Computed values

[DFT (r2SCAN)] RbSrBiO3 (#173), temperature: 300: relative weight of four-phonon processes in the scattering of heat-conducting phonons at 300 K (r2SCAN Boltzmann transport) = 27 %, thermal-conductivity-weighted median phonon mean free path at 300 K from r2SCAN BTE calculations = 3.3 nm
[DFT (r2SCAN)] Bi6MoO12 (R-3), temperature: 300: relative weight of four-phonon processes in the scattering of heat-conducting phonons at 300 K (r2SCAN Boltzmann transport) = 22 %, thermal-conductivity-weighted median phonon mean free path at 300 K from r2SCAN BTE calculations = 6.5 nm
[DFT (r2SCAN)] MgAu2O4 (#15), temperature: 300: relative weight of four-phonon processes in the scattering of heat-conducting phonons at 300 K (r2SCAN Boltzmann transport) = 10 %, thermal-conductivity-weighted median phonon mean free path at 300 K from r2SCAN BTE calculations = 37.2 nm
[DFT (r2SCAN)] Na2BaSnS4 (#122), temperature: 300: relative weight of four-phonon processes in the scattering of heat-conducting phonons at 300 K (r2SCAN Boltzmann transport) = 12 %, thermal-conductivity-weighted median phonon mean free path at 300 K from r2SCAN BTE calculations = 13.1 nm